{"compound": "4H-SiC", "space_group": "P63mc", "system": "Ir on Si's site, in its lowest form at each charge", "method": "r2SCAN", "remark": "its two charges lie on unlike sites or axes; not checked against measurements", "(+1/0) charge transition level above the VBM [eV]": 1.41, "∂(ε(+1/0) − E_VBM)/∂P [meV/GPa]": 2, "pressure dependence of the (+1/0) level depth below EC, d(EC − ET)/dP [meV/GPa]": 0}
{"compound": "Te-site Ge in free-standing 2H-MoTe2 single layer", "method": "r2SCAN+rVV10", "remark": "such values missed their lab check", "(0/-1) charge transition level above the VBM [eV]": 1.02, "(0/-1) charge transition level below the CBM [eV]": 0.15, "vacuum-referenced (0/-1) charge transition level [eV]": -4.05, "(-1/-2) charge transition level above the VBM [eV]": 1.67, "(-1/-2) charge transition level below the CBM [eV]": -0.50, "vacuum-referenced (-1/-2) charge transition level [eV]": -3.41}
{"compound": "rhombohedral YOF", "space_group": "R-3m", "system": "interstitial B", "method": "HSE06", "remark": "a lower state may be missing; a charge may not be stable; the host's gap may be too narrow; this method missed its lab check", "(0/-1) charge transition level above the VBM [eV]": 5.12, "(0/-1) charge transition level below the CBM [eV]": 1.51, "(-1/-2) charge transition level above the VBM [eV]": 5.16, "(-1/-2) charge transition level below the CBM [eV]": 1.47}
{"compound": "BN", "space_group": "F-43m", "system": "vacancy of N next to interstitial H, in its lowest form at each charge", "method": "r2SCAN", "remark": "not checked against measurements", "(+1/0) charge transition level above the VBM [eV]": 2.92, "∂(ε(+1/0) − E_VBM)/∂P [meV/GPa]": -4, "pressure dependence of the (+1/0) level depth below EC, d(EC − ET)/dP [meV/GPa]": 8}
{"compound": "V_S–V_S (adjacent, opposite faces) in free-standing 1T-ZrS2 monolayer", "method": "rev-vdW-DF2", "remark": "a shallow level, mostly set by the cell's size; depends on the cell's size; the same atoms are lower as another defect; such values missed their lab check", "(+1/0) charge transition level above the VBM [eV]": 0.96, "(+1/0) charge transition level below the CBM [eV]": 0.18, "vacuum-referenced (+1/0) charge transition level [eV]": -5.64}
{"compound": "ζ-Nb2O5", "system": "Ge atom occupying a Nb lattice site", "method": "DD-RSH-CAM", "remark": "this method missed its lab check", "(+1/0) charge transition level above the VBM [eV]": 1.46, "(+1/0) charge transition level below the CBM [eV]": 3.51, "(0/-1) charge transition level above the VBM [eV]": 2.05, "(0/-1) charge transition level below the CBM [eV]": 2.92}
{"compound": "HfSiO4", "space_group": "I4_1/amd", "system": "Mg interstitial", "method": "G0W0@r2SCAN + r2SCAN relaxation energies", "remark": "a lower state may be missing; the carriers may be the host's own; the host's gap may be too narrow; the carriers probably lie mostly on the host's atoms; not converged with the cell's size; not checked against measurements", "(+2/0) charge transition level above the VBM [eV]": 5.81}
{"compound": "monoclinic ZrO2", "space_group": "P2_1/c", "system": "O self-interstitial complexed with a H interstitial, minimum-energy configuration at every charge state", "method": "HSE06", "remark": "the pair may not be bound; not checked against measurements", "(-1/-3) charge transition level above the VBM [eV]": 4.62, "∂(ε(-1/-3) − E_VBM)/∂P [meV/GPa]": 9, "pressure dependence of the (-1/-3) level depth below EC, d(EC − ET)/dP [meV/GPa]": -13}
{"compound": "quartz (SiO2)", "space_group": "P3_221", "system": "Na atom occupying a Si lattice site", "method": "HSE06", "remark": "the host's gap may be too narrow", "(+1/-1) charge transition level above the VBM [eV]": 2.92, "(+1/-1) charge transition level below the CBM [eV]": 4.89, "(-1/-3) charge transition level above the VBM [eV]": 4.62, "(-1/-3) charge transition level below the CBM [eV]": 3.19}
{"compound": "monoclinic HfO2", "system": "N interstitial complexed with a H interstitial, minimum-energy configuration at every charge state", "method": "r2SCAN", "remark": "not checked against measurements", "(+2/0) charge transition level above the VBM [eV]": 1.24, "∂(ε(+2/0) − E_VBM)/∂P [meV/GPa]": -7, "pressure dependence of the (+2/0) level depth below EC, d(EC − ET)/dP [meV/GPa]": 13}
{"compound": "tetragonal TiBaO3", "system": "As atom occupying a Ba lattice site", "method": "G0W0@r2SCAN + r2SCAN relaxation energies", "remark": "the perfect host is probably unstable at 0 K; a charge may not be stable; the carriers may be the host's own; the host's gap is unsure; not converged with the cell's size; not checked against measurements", "(+3/+2) charge transition level above the VBM [eV]": -0.03}
{"compound": "diamond-cubic Ge", "space_group": "Fd-3m", "system": "interstitial Ti", "method": "DD-RSH-CAM", "remark": "an unsure finite-size correction; a lower state may be missing; spin-orbit coupling matters here, and is left out; less sure for a partly filled d or f shell; a charge may not be stable; this method missed its lab check", "(+2/+1) charge transition level above the VBM [eV]": 0.14, "(+2/+1) charge transition level below the CBM [eV]": 0.57}